GeSi3O8 (space group C2), Sb substituting for Si (site 2 of 2), 1 in 6 / DFT (PBE) / net spin magnetic moment per cell: 1 μB / maximum site-projected spin moment: 0.334 μB
In2Ga4PAs5 (space group Pm), Ti substituting for In (next to 2 As and 2 P), 1 in 4 / DFT (PBEsol) / net spin magnetic moment per cell: 0.926 μB / maximum site-projected spin moment: 0.588 μB
ordered In₀.₅Ga₀.₅P (space group Cm, no. 8), Hf_In center (site 1 of 2), 11.1% Hf / DFT (PBE) (remark: doubtful: the moment doesn't fit the electron count, so bands are partly filled on this k-mesh) / net spin magnetic moment per cell: 0.750 μB / maximum site-projected spin moment: 0.251 μB
graphite (carbon) (space group P6₃/mmc, no. 194), V_C⁰ center (site 1 of 2), 48-atom cell / TPSS (remark: doubtful: the moment doesn't fit the electron count, so bands are partly filled on this k-mesh) / net spin magnetic moment per cell: 0.514 μB / maximum site-projected spin moment: 0.091 μB
orthorhombic SiS2 (space group Ibam), P substituting for S, 1 in 24 / PBE+D3 / net spin magnetic moment per cell: 1 μB / maximum site-projected spin moment: 0.669 μB
zinc-blende boron monophosphide (space group F4̄3m, no. 216), V_P⁰ center, 32-atom cell / PBE+D3(BJ) (remark: doubtful) / net spin magnetic moment per cell: 0.998 μB
willemite-II Si3N4 (space group I-43d), neutral N vacancy, 28-atom cell / DFT-LDA / net spin magnetic moment per cell: 1 μB / maximum site-projected spin moment: 0.254 μB
Zn₆SSe₄Te (space group P3m1, no. 156), Fᵢ⁰ center, 36-atom cell / PBE+D3(BJ) (remark: doubtful: the moment doesn't fit the electron count, so bands are partly filled on this k-mesh) / net spin magnetic moment per cell: 0.556 μB / maximum site-projected spin moment: 0.139 μB
YScF₆ (space group Fm3̄m, no. 225), Ti_Y center, 1 in 4 / DFT (PBE) / net spin magnetic moment per cell: 1 μB / maximum site-projected spin moment: 0.792 μB
FePS₃ (iron thiophosphate) (space group C2/m, no. 12), Cl_S center (site 1 of 2), 16.7% Cl / DFT-LDA (remark: doubtful: the moment doesn't fit the electron count, so bands are partly filled on this k-mesh) / net spin magnetic moment per cell: 6.803 μB / maximum site-projected spin moment: 2.800 μB
Hf₂SnSiO₈ (space group I4̄m2, no. 119), Ga_Si center, 1 in 4 / mBJ / net spin magnetic moment per cell: 1 μB / maximum site-projected spin moment: 0.191 μB
GaAlNP (space group P3m1, no. 156), V_Ga⁰ center (next to 1 N and 3 P), under -1% of biaxial strain in the (0001) plane (on the ordered crystal's own axes), 32-atom cell / DFT (PBE) (remark: doubtful: the moment doesn't fit the electron count, so bands are partly filled on this k-mesh) / net spin magnetic moment per cell: 0.547 μB / maximum site-projected spin moment: 0.116 μB